formula & symmetry & case & method & remark & result \\
\hline
SbTaBi$_2$Cl$_2$ & P$\bar{6}$m2 & - & DFT (LDA) & - & density of electronic states g(E) within roughly 0.2 eV on either side of the Fermi level 0.462 states/eV per atom \\
ZnSb$_4$ & P2$_1$/c & - & DFT-PBE & doubtful & density of electronic states g(E) within roughly 0.2 eV on either side of the Fermi level 0.126 states/eV per atom \\
hafnium ditelluride & P$\bar{3}$m1 & at 2 GPa & LDA (VWN) & - & density of electronic states g(E) within roughly 0.2 eV on either side of the Fermi level 0.322 states/eV per atom; mean magnitude of the group velocity on the Fermi surface 5.790 10⁵ m/s \\
Mo$_2$W$_3$Ta & Cm & ε = -3% along [010], all other strain components zero & DFT-r2SCAN & - & density of electronic states g(E) within roughly 0.2 eV on either side of the Fermi level 0.376 states/eV per atom; energy relative to the unstrained structure 22.81 meV per atom; uniaxial tensile stress (negative in compression) -15.07 GPa \\
ZrTi$_2$HfSi$_4$ & Pmmm & - & optB86b-vdW & - & density of electronic states g(E) within roughly 0.2 eV on either side of the Fermi level 0.534 states/eV per atom \\
SnCuAgSe$_3$ & Cm & under uniaxial strain of -1.5% in the [100] direction & PBE+D3 & doubtful & density of electronic states g(E) within roughly 0.2 eV on either side of the Fermi level 0.108 states/eV per atom \\
Nb$_2$CN & Imm2 & +3% (010) biaxial strain, out-of-plane dimension fixed & DFT-r2SCAN & - & density of electronic states g(E) within roughly 0.2 eV on either side of the Fermi level 0.559 states/eV per atom; mean magnitude of the group velocity on the Fermi surface 3.279 10⁵ m/s; energy relative to the unstrained structure 42.45 meV per atom; mean in-plane normal stress in the tension-positive convention 18.83 GPa \\
ZnAuAg2 & Pmm2 & - & DFT (LDA) & - & density of electronic states g(E) within roughly 0.2 eV on either side of the Fermi level 0.276 states/eV per atom \\
SbB$_2$N$_3$ & Fmm2 & - & DFT (LDA) & doubtful & density of electronic states g(E) within roughly 0.2 eV on either side of the Fermi level 0.087 states/eV per atom \\
Ba$_2$PSbS$_6$ & Fm$\bar{3}$m & - & rSCAN & - & density of electronic states g(E) within roughly 0.2 eV on either side of the Fermi level 0.391 states/eV per atom \\
SnSb2Se2Te2 & R-3m & -0.8% biaxial strain in the (0001) plane & DFT (LDA) & - & density of electronic states g(E) within roughly 0.2 eV on either side of the Fermi level 0.245 states/eV per atom; energy relative to the unstrained structure 0.666 meV per atom; mean in-plane normal stress in the tension-positive convention -0.479 GPa \\
MoTiN$_2$ & P$\bar{3}$m1 & in the unit cell of ZrMoN$_2$ & r2SCAN+rVV10 & - & density of electronic states g(E) within roughly 0.2 eV on either side of the Fermi level 0.383 states/eV per atom; mean magnitude of the group velocity on the Fermi surface 3.059 10⁵ m/s \\